First-principles data

formula, symmetry, system, method, remark, result, lab value
Cd3Zn4Te7, R3m, -, AK13, -, electron effective mass 0.17 m_e, -
ZnIn2TiO6, R3, -1.5% uniaxial strain along [0001], r2SCAN, -, lowest optical phonon at the zone centre (negative if imaginary) 107.6 cm⁻¹; mean electronic relative permittivity 4.868; long-wavelength refractive index (mean over directions) 2.206; birefringence (extraordinary less ordinary index) -0.124, -
tetragonal palladium selenide Pd4Se, "P-42_1c, no. 114", "biaxial ε∥ = -3%, (001) plane", PBEsol+DMFT, -, largest lasting moment of a d shell in the paramagnet 0.026 μB; largest instantaneous moment of a d shell 0.696 μB; mass enhancement of the quasiparticles 1.078, -
tetragonal SnNI, "P4/nmm, no. 129", at the lattice parameters of CeNI, rVV10+SOC, -, density of states within about 0.2 eV of the Fermi level 0.815 states/eV per atom, -
orthorhombic ordered Ba0.5Sr0.5Sc2InGa, "Amm2, no. 38", -, HISS, -, density of states within about 0.2 eV of the Fermi level 0.688 states/eV per atom, -
Pd3WS3Se2, Cm, -, HSE06, -, formation energy -0.09 eV/atom, -
GdAgGa2Al, I-4m2, -, HSE06, -, density of states within about 0.2 eV of the Fermi level 0.179 states/eV per atom; spin polarisation near the Fermi level -0.28 %; shear modulus (Hill average) 56.55 GPa; Young's modulus (Hill average) 138.9 GPa; elastic constant C11 147.1 GPa; elastic constant C12 46.16 GPa, -
L21 MnCu2Al, -, -, HISS, -, magnetic moment 1.09 μB/atom, "saturation moment per atom = 1 μB (L2_1 (Heusler), approximate, per Mn atom, fully ordered, extrapolated to 0 K)"
rhombohedral tin zinc sulfide SnZnS2, "R-3m, no. 166", -, r2SCAN, -, density of states within about 0.2 eV of the Fermi level 0.061 states/eV per atom, -
orthorhombic calcium hafnium zirconium oxide Ca3Hf2ZrO9, "Cmmm, no. 65", -, SevenNet-l3i5 (machine-learned potential), -, volume 14.1 Å³/atom, -
Rb2CuAgZn2Se4, C2/m, "-2.4% uniaxial strain along [100], other dimensions held", r2SCAN, -, mean distance to the nearest neighbour 2.625 Å; shortest distance from Rb to its first shell of neighbours 3.530 Å; longest distance from Rb to its first shell of neighbours 4.492 Å, -
ZrTiZnIn, P4mm, -, PBEsol, -, density of states within about 0.2 eV of the Fermi level 0.909 states/eV per atom; mean Fermi velocity 2.570 10⁵ m/s; shear modulus (Hill average) 50.86 GPa; Young's modulus (Hill average) 132.2 GPa; elastic constant C11 153.3 GPa; elastic constant C12 87.00 GPa, -
VRh, P2/m, -, LDA, -, density of states within about 0.4 eV of the Fermi level 0.843 states/eV per atom, -
tetragonal lanthanum platinum germanide LaPtGe3, "I4mm, no. 107", -, HSE06, -, lowest optical phonon at the zone centre (negative if imaginary) 78.62 cm⁻¹, -
tetragonal molybdenum palladium nickel germanide MoPdNi2Ge2, "P4mm, no. 99", uniaxial [001] strain of -0.5%, r2SCAN, without LO-TO splitting, highest zone-center phonon 284 cm-1, -
tetragonal ordered Ge0.125Si0.875, "P-4m2, no. 115", uniaxial [001] strain of -1.5%, r2SCAN+rVV10, -, "energy relative to the unstrained cell 1.877 meV/atom; uniaxial stress, positive in tension -1.914 GPa", -